## BNbO4 (F-43m)
MACE-MPA-0 (machine-learned potential) results
lowest zone-center optical phonon frequency (negative if imaginary): -72.42 1/cm

## ZrZn2Ge (P4/mmm)
PET-MAD-S 1.6 (machine-learned potential) results
lowest zone-center optical phonon frequency (negative if imaginary): 86.93 1/cm

## BaSr2Mg (P4/mmm)
HSE results
lowest zone-center optical phonon frequency (negative if imaginary): 42.92 1/cm

## Cd2HgZnTe4 (P3m1), +4.5% shear strain between [0001] and [11-20]
Stillinger-Weber (force field) results
lowest zone-center optical phonon frequency (negative if imaginary): 31.42 1/cm

## Ti6SeO5 (P-62m), +1% biaxial strain in the (10-10) plane
r²SCAN results
lowest zone-center optical phonon frequency (negative if imaginary): 164.7 1/cm

## PtZn2Al (P63/mmc)
PET-OMat-S (machine-learned potential) results
lowest zone-center optical phonon frequency (negative if imaginary): 48.72 1/cm

## CsRbS2 (Imm2)
DFT-LDA results
lowest zone-center optical phonon frequency (negative if imaginary): 58.15 1/cm

## B2NP (P-4m2), at 2 GPa
r²SCAN results
lowest zone-center optical phonon frequency (negative if imaginary): 428.1 1/cm

## YMn2Sn2 (I4/mmm)
GGA-PBEsol results
remark: not the ground state
lowest zone-center optical phonon frequency (negative if imaginary): 82.43 1/cm

## L12 Ni3In, -1% uniaxial strain along [110]
MACE-MPA-0 (machine-learned potential) results
lowest zone-center optical phonon frequency (negative if imaginary): 118.5 1/cm

## W2IrPt (P4/mmm)
SOGGA results
lowest zone-center optical phonon frequency (negative if imaginary): 102.1 1/cm

## γ-InSe (R3m), -1.2% biaxial strain in the (0001) plane
r2SCAN+D3(BJ) results
lowest zone-center optical phonon frequency (negative if imaginary): 40.57 1/cm

## Au3Ni2In (P-6m2)
GGA-PBEsol results
lowest zone-center optical phonon frequency (negative if imaginary): 35.69 1/cm

## Cd2Hg2ZnS5 (R3m), +0.75% biaxial strain in the (0001) plane
Stillinger-Weber (force field) results
lowest zone-center optical phonon frequency (negative if imaginary): 39.60 1/cm

## CdSbAs (P3m1)
r²SCAN results
lowest zone-center optical phonon frequency (negative if imaginary): 88.67 1/cm

## Ga5P2As3 (I-4m2), on the lattice of In5P2As3
GGA-PBEsol results
lowest zone-center optical phonon frequency (negative if imaginary): 56.09 1/cm

## Ag2ZnSiO4 (Pc), +0.5% uniaxial strain along [001]
r²SCAN results
lowest zone-center optical phonon frequency (negative if imaginary): 40.30 1/cm

## CuIn3Sb2Te2 (P-4m2), -3% uniaxial strain along [100]
GGA-PBEsol results
lowest zone-center optical phonon frequency (negative if imaginary): 31.07 1/cm

## Cs2MgZnSTe2 (Cm)
PET-OMAD-S (machine-learned potential) results
lowest zone-center optical phonon frequency (negative if imaginary): 42.95 1/cm

## SnSi7 (Amm2)
r²SCAN results
lowest zone-center optical phonon frequency (negative if imaginary): 69.64 1/cm
average lattice thermal conductivity at 300 K: 49.71 W/(m·K)
average lattice thermal conductivity of the isotopically pure crystal at 300 K: 55.07 W/(m·K)

## tilasite (CaMgAsO4F)
r²SCAN results
lowest zone-center optical phonon frequency (negative if imaginary): 53.73 1/cm
direction-averaged optical dielectric constant: 2.812
static refractive index n(0) averaged over directions: 1.677
measured: refractive index 1.66 (tilasite, single crystal, at 589 nm, single listed index)

## Ti2Pt2GeSi (R3m)
GGA-PBEsol results
lowest zone-center optical phonon frequency (negative if imaginary): 89.96 1/cm

## Al3Y2GaN6 (P-6m2)
r²SCAN results
lowest zone-center optical phonon frequency (negative if imaginary): -296.9 1/cm
direction-averaged optical dielectric constant: 5.730
static refractive index n(0) averaged over directions: 2.394

## LuNi4Au (F-43m)
HSE results
lowest zone-center optical phonon frequency (negative if imaginary): 108.2 1/cm

## CdHgS2 (R3m)
Stillinger-Weber (force field) results
lowest zone-center optical phonon frequency (negative if imaginary): 44.83 1/cm

## SrMgO2 (P4/nmm), on the lattice of BaMgO2
r²SCAN results
lowest zone-center optical phonon frequency (negative if imaginary): 45.93 1/cm
direction-averaged optical dielectric constant: 3.373
static refractive index n(0) averaged over directions: 1.837
signed birefringence (nε − nω): 0.052

## BeZn2Te3 (Imm2)
r²SCAN results
lowest zone-center optical phonon frequency (negative if imaginary): 59.37 1/cm
average lattice thermal conductivity at 300 K: 16.17 W/(m·K)
average lattice thermal conductivity of the isotopically pure crystal at 300 K: 16.99 W/(m·K)

## W2SiGe (P2/m)
PET-OMAD-S (machine-learned potential) results
lowest zone-center optical phonon frequency (negative if imaginary): -123.4 1/cm

## Ga4N3As (P3m1), -1.5% uniaxial strain along [1-100]
r²SCAN results
lowest zone-center optical phonon frequency (negative if imaginary): 57.53 1/cm

## HfTiAu2 (P4mm), -2.25% biaxial strain in the (001) plane
optPBE-vdW results
lowest zone-center optical phonon frequency (negative if imaginary): 94.93 1/cm

## Ti2S2SeTe (P3m1), on the lattice of Zr2S2SeTe
optB88-vdW results
lowest zone-center optical phonon frequency (negative if imaginary): -101.9 1/cm

## In4Al3Sb3As4 (R3m)
r²SCAN results
lowest zone-center optical phonon frequency (negative if imaginary): 25.52 1/cm